We ran SCAN on monoclinic HfZrTi2O8 (Pm, No. 6) (remark: doubtful: it includes the strain energy of another functional's geometry) and found that its E_form is -3.59 eV atom⁻¹. When rhombohedral SnHf5N8 (R-3m, No. 166) is calculated with MACE-MPA-0 (machine-learned potential), the E_form is -1.32 eV atom⁻¹. We ran DFT-r2SCAN on TaTiSi2 (Cmmm) (remark: doubtful: it includes the strain energy of another functional's geometry) and found that its E_form is -0.37 eV atom⁻¹. When tetragonal Pb2SnTiO6 (P4/mmm, No. 123) is calculated with DFT-PBE (remark: doubtful: it includes the strain energy of another functional's geometry), the E_form is -1.73 eV atom⁻¹. We ran DFT (LDA) on tetragonal GeScInTe4 (I-4m2, No. 119) and found that its E_form is -0.46 eV atom⁻¹. When tetragonal Hg2ZnTe3 (I-4m2, No. 119) is calculated with DFT-PBEsol, the E_form is -0.22 eV atom⁻¹. When orthorhombic ordered VSn0.5Ge0.5 (Pmmm, No. 47) is calculated with DFT-PBE (remark: doubtful: it includes the strain energy of another functional's geometry), the E_form is 0.14 eV atom⁻¹. We ran DFT-PBEsol on orthorhombic GaSb (gallium(III) antimonide) (Cmcm, No. 63) and found that its E_form is 0.00 eV atom⁻¹. In experiments on GaSb (F-43m), the formation enthalpy is -0.217 eV/atom (298 K).